Simulation summary

Compound; System; Functional; Remark; Initial-state O 1s binding-energy shift (relative to its element's mean in the defect-free film) [eV]; Initial-state O 1s binding-energy shift (relative to the same atom without the defect) [eV]
a-InGaZnO4 obtained at a quenching rate of 270 K ps⁻¹; "O atom (bonded to 2 In and 2 Zn; to 2 In and 1 Zn without the defect; 2.42 Å from the defect) at interstitial H (charge -1; as a hydroxyl; nearest metals Zn at 2.4 Å, Zn at 2.4 Å, In at 2.5 Å, Ga at 2.6 Å and In at 2.6 Å)"; r²SCAN; "not checked against measurements; a learned potential made the glass; metals trap two of the electrons, and in HSE06 such forms are almost never as stable as charge +1; without the cell's charged background, about 0.2 eV higher per unit of positive charge; with the core hole its sign may differ"; -0.59; -0.17